[PBEsol on HSE06 geometries] Si0.75Ge0.25(001)/SiO2 heterostructure with the Si0.75Ge0.25 epitaxially strained to Si, Si dangling bond (backed by three Si) (charge -1; 0.5 Å into the Si0.75Ge0.25 from the interface; nearest its centre are Si at 0.0 Å, Si at 2.4 Å and Si at 2.4 Å) in a stack (remark: atoms' shifts narrowly missed their lab check; one small model of the interface; the alloy is an ordered stand-in): initial-state shift in the 2p binding energy of one silicon atom caused by the defect centered 0.0 Å away = -0.96 eV, initial-state Si 2p core-electron binding energy shift (ΔCEBE) induced by the defect on one atom lying 2.4 Å from its centre, the lower in value of 2 classes at that radius = -0.53 eV, initial-state contribution to the defect-induced Si 2p binding-energy shift ΔE_B, averaged over 2 atoms 2.4 Å from the defect center (algebraically higher of 2 distinct shifts at that distance) = -0.45 eV, initial-state shift in the 1s binding energy of one oxygen atom caused by the defect centered 3.2 Å away = -0.28 eV, initial-state shift in the 1s binding energy of one oxygen atom caused by the defect centered 3.3 Å away = -0.47 eV, initial-state shift in the 1s binding energy of one oxygen atom caused by the defect centered 3.5 Å away = -0.29 eV